First-principles data

Task: estimate the PW91 result for CdSiCS (P3m1, no. 156) (uniaxial strain ε = -1% along [0001]).
Answer: hole conductivity effective mass (directional harmonic mean) 0.500 m0